DFT results

Compound	Symmetry	System	Method	Remark	Result
ScInO3	R32	+2% biaxial strain in the (0001) plane, other dimensions held	revPBE	doubtful	hole effective mass mh* harmonically averaged over directions 1.528 m0
Cu6S4SeTe	P3m1	-	PBEsol+D3(BJ)	-	N(E) within ~0.4 eV of EF 0.723 states/eV per atom